Simulation summary

1. NpSi (No. 63): r2SCAN imaginary dielectric function ε2 (interband only) at 3 eV 14, imaginary dielectric function ε2 (interband only) at 5 eV 10
2. Zn₇Ni (No. 225): r2SCAN imaginary dielectric function ε2 (interband only) at 0.5 eV 44, imaginary dielectric function ε2 (interband only) at 0.75 eV 20, imaginary dielectric function ε2 (interband only) at 1 eV 23, imaginary dielectric function ε2 (interband only) at 1.25 eV 33, imaginary dielectric function ε2 (interband only) at 1.5 eV 34, imaginary dielectric function ε2 (interband only) at 2 eV 20
3. Mn₃Si₄ (No. 139): r2SCAN imaginary dielectric function ε2 (interband only) at 3 eV 13, imaginary dielectric function ε2 (interband only) at 5 eV 15
4. BaRhAl4 (Pmma): r2SCAN imaginary dielectric function ε2 (interband only) at 0.5 eV 36, imaginary dielectric function ε2 (interband only) at 0.75 eV 21, imaginary dielectric function ε2 (interband only) at 1 eV 20, imaginary dielectric function ε2 (interband only) at 1.25 eV 22, imaginary dielectric function ε2 (interband only) at 1.5 eV 25, imaginary dielectric function ε2 (interband only) at 2 eV 16
5. Hf₃CaN₄ (No. 194): r2SCAN imaginary dielectric function ε2 (interband only) at 3 eV 1.9, imaginary dielectric function ε2 (interband only) at 5 eV 4.2
6. GaTi₃N (No. 127): r2SCAN imaginary dielectric function ε2 (interband only) at 0.5 eV 47, imaginary dielectric function ε2 (interband only) at 0.75 eV 37, imaginary dielectric function ε2 (interband only) at 1 eV 29, imaginary dielectric function ε2 (interband only) at 1.25 eV 24, imaginary dielectric function ε2 (interband only) at 1.5 eV 21, imaginary dielectric function ε2 (interband only) at 2 eV 24
7. Sn₂P (No. 63): r2SCAN imaginary dielectric function ε2 (interband only) at 0.5 eV 61, imaginary dielectric function ε2 (interband only) at 0.75 eV 61, imaginary dielectric function ε2 (interband only) at 1 eV 68, imaginary dielectric function ε2 (interband only) at 1.25 eV 67, imaginary dielectric function ε2 (interband only) at 1.5 eV 47, imaginary dielectric function ε2 (interband only) at 2 eV 34
8. V₅TaC₃ (No. 12): r2SCAN imaginary dielectric function ε2 (interband only) at 0.5 eV 61, imaginary dielectric function ε2 (interband only) at 0.75 eV 40, imaginary dielectric function ε2 (interband only) at 1 eV 35, imaginary dielectric function ε2 (interband only) at 1.25 eV 32, imaginary dielectric function ε2 (interband only) at 1.5 eV 26, imaginary dielectric function ε2 (interband only) at 2 eV 21
9. Sc2PtAg (P4/mmm): r2SCAN imaginary dielectric function ε2 (interband only) at 3 eV 5.5, imaginary dielectric function ε2 (interband only) at 5 eV 10
10. MgLa₂Ca (No. 71): r2SCAN imaginary dielectric function ε2 (interband only) at 0.5 eV 74, imaginary dielectric function ε2 (interband only) at 0.75 eV 57, imaginary dielectric function ε2 (interband only) at 1 eV 42, imaginary dielectric function ε2 (interband only) at 1.25 eV 31, imaginary dielectric function ε2 (interband only) at 1.5 eV 26, imaginary dielectric function ε2 (interband only) at 2 eV 18
11. Pt₂PdYGe₂ (No. 164): r2SCAN imaginary dielectric function ε2 (interband only) at 0.5 eV 57, imaginary dielectric function ε2 (interband only) at 0.75 eV 43, imaginary dielectric function ε2 (interband only) at 1 eV 27, imaginary dielectric function ε2 (interband only) at 1.25 eV 22, imaginary dielectric function ε2 (interband only) at 1.5 eV 16, imaginary dielectric function ε2 (interband only) at 2 eV 12
12. Ga₄ZnPd₃Ca₂ (No. 115): r2SCAN imaginary dielectric function ε2 (interband only) at 0.5 eV 95, imaginary dielectric function ε2 (interband only) at 0.75 eV 50, imaginary dielectric function ε2 (interband only) at 1 eV 35, imaginary dielectric function ε2 (interband only) at 1.25 eV 26, imaginary dielectric function ε2 (interband only) at 1.5 eV 18, imaginary dielectric function ε2 (interband only) at 2 eV 8.3
13. Rh₂Y₅Sb (No. 140): r2SCAN imaginary dielectric function ε2 (interband only) at 3 eV 13, imaginary dielectric function ε2 (interband only) at 5 eV 7.4
14. CoGe (P63/mmc): r2SCAN imaginary dielectric function ε2 (interband only) at 0.5 eV 22, imaginary dielectric function ε2 (interband only) at 0.75 eV 40, imaginary dielectric function ε2 (interband only) at 1 eV 46, imaginary dielectric function ε2 (interband only) at 1.25 eV 23, imaginary dielectric function ε2 (interband only) at 1.5 eV 14, imaginary dielectric function ε2 (interband only) at 2 eV 9.7
15. Au₄ScSi₂ (No. 65): r2SCAN imaginary dielectric function ε2 (interband only) at 3 eV 15, imaginary dielectric function ε2 (interband only) at 5 eV 6.6
16. Cr₃GeC₂ (No. 194): r2SCAN imaginary dielectric function ε2 (interband only) at 0.5 eV 74, imaginary dielectric function ε2 (interband only) at 0.75 eV 39, imaginary dielectric function ε2 (interband only) at 1 eV 35, imaginary dielectric function ε2 (interband only) at 1.25 eV 25, imaginary dielectric function ε2 (interband only) at 1.5 eV 24, imaginary dielectric function ε2 (interband only) at 2 eV 21
17. Pt₂CaSi₄ (No. 62): r2SCAN imaginary dielectric function ε2 (interband only) at 3 eV 19, imaginary dielectric function ε2 (interband only) at 5 eV 9.6
18. BiSn₃Rh₄La₂ (No. 115): r2SCAN imaginary dielectric function ε2 (interband only) at 0.5 eV 66, imaginary dielectric function ε2 (interband only) at 0.75 eV 45, imaginary dielectric function ε2 (interband only) at 1 eV 38, imaginary dielectric function ε2 (interband only) at 1.25 eV 24, imaginary dielectric function ε2 (interband only) at 1.5 eV 18, imaginary dielectric function ε2 (interband only) at 2 eV 13
19. Pd4Cu3Bi (P4/mmm): r2SCAN imaginary dielectric function ε2 (interband only) at 0.5 eV 83, imaginary dielectric function ε2 (interband only) at 0.75 eV 56, imaginary dielectric function ε2 (interband only) at 1 eV 37, imaginary dielectric function ε2 (interband only) at 1.25 eV 30, imaginary dielectric function ε2 (interband only) at 1.5 eV 27, imaginary dielectric function ε2 (interband only) at 2 eV 18
20. Fe₂DyB₂ (No. 139): r2SCAN imaginary dielectric function ε2 (interband only) at 0.5 eV 32, imaginary dielectric function ε2 (interband only) at 0.75 eV 34, imaginary dielectric function ε2 (interband only) at 1 eV 28, imaginary dielectric function ε2 (interband only) at 1.25 eV 26, imaginary dielectric function ε2 (interband only) at 1.5 eV 22, imaginary dielectric function ε2 (interband only) at 2 eV 16
21. In₂Cs₃I₅Br₂ (No. 139): r²SCAN+rVV10 imaginary dielectric function ε2 (interband only) at 3 eV 0.90, imaginary dielectric function ε2 (interband only) at 5 eV 2.6
22. CdAuEu (No. 62): r2SCAN imaginary dielectric function ε2 (interband only) at 0.5 eV 81, imaginary dielectric function ε2 (interband only) at 0.75 eV 54, imaginary dielectric function ε2 (interband only) at 1 eV 38, imaginary dielectric function ε2 (interband only) at 1.25 eV 29, imaginary dielectric function ε2 (interband only) at 1.5 eV 22, imaginary dielectric function ε2 (interband only) at 2 eV 14
23. Ir₃B₂ (No. 43): r2SCAN imaginary dielectric function ε2 (interband only) at 0.5 eV 65, imaginary dielectric function ε2 (interband only) at 0.75 eV 41, imaginary dielectric function ε2 (interband only) at 1 eV 36, imaginary dielectric function ε2 (interband only) at 1.25 eV 29, imaginary dielectric function ε2 (interband only) at 1.5 eV 28, imaginary dielectric function ε2 (interband only) at 2 eV 20
24. Cr2Ni9Ga (P4/mmm): r2SCAN imaginary dielectric function ε2 (interband only) at 3 eV 16, imaginary dielectric function ε2 (interband only) at 5 eV 6.0